First-principles data

hafnia [Pca21], O-Zr pair (O_i–Zr_Hf) by PBE0 → transition level above valence band (0/-2) 2.75 eV